Simulation summary

According to SevenNet-l3i5+D3(BJ) (machine-learned potential), Se2Cl (C2/m, No. 12) has an enthalpy of formation of -0.19 eV/atom. According to GGA-PBEsol, potassium palladium selenide (K2PdSe2) (Cmc2_1, No. 36) has an enthalpy of formation of -0.88 eV/atom. According to r²SCAN, InGa2BSb4 (P-4m2, No. 115) has an enthalpy of formation of 0.05 eV/atom. At the r2SCAN+D4+SOC level, C18H12N4 (P-1, No. 2) (remark: doubtful: it includes the strain energy of another functional's geometry) shows an enthalpy of formation of 0.07 eV/atom. According to MACE-MPA-0 (machine-learned potential), intermetallic Co2NiRuAl4 (Pmm2, No. 25) has an enthalpy of formation of -0.65 eV/atom. At the GGA-PBEsol level, Zr2Fe2GeSb (I-42d) (spins ferromagnetic) shows an enthalpy of formation of -0.39 eV/atom. According to PET-OMat-S (machine-learned potential), Nb2CrMn3Ir6 (C2/m) has an enthalpy of formation of -0.36 eV/atom. According to GGA-PBEsol, CuInSbTe4 (Imma) has an enthalpy of formation of -0.08 eV/atom. At the rev-vdW-DF2 level, SnC2O4 (C2/c, No. 15) shows an enthalpy of formation of -1.29 eV/atom. According to LDA, Co2O3 (Ia-3) has an enthalpy of formation of -1.37 eV/atom. At the LDA level, cadmium tantalum oxide (CdTa2O6) (C2/m, No. 12) (remark: doubtful: it includes the strain energy of another functional's geometry) shows an enthalpy of formation of -2.77 eV/atom. At the HSE level, Hf4NbSe5Te5 (P3m1, No. 156) (remark: doubtful: it includes the strain energy of another functional's geometry) shows an enthalpy of formation of -1.13 eV/atom. At the r²SCAN level, LaNi2In (R-3m) shows an enthalpy of formation of -0.39 eV/atom. At the LAK level, Fe2Si8As3P5 (P1, No. 1) (P1 site ordering, fraction of unlike pairs = 42%) (remark: doubtful: it includes the strain energy of another functional's geometry) shows an enthalpy of formation of -0.03 eV/atom. At the LDA level, NbZrSTe3 (P3m1, No. 156) (remark: doubtful: it includes the strain energy of another functional's geometry) shows an enthalpy of formation of -0.76 eV/atom. According to r2SCAN+SOC, Sc8SnGe3N2 (Amm2, No. 38) (remark: doubtful: it includes the strain energy of another functional's geometry) has an enthalpy of formation of -1.21 eV/atom.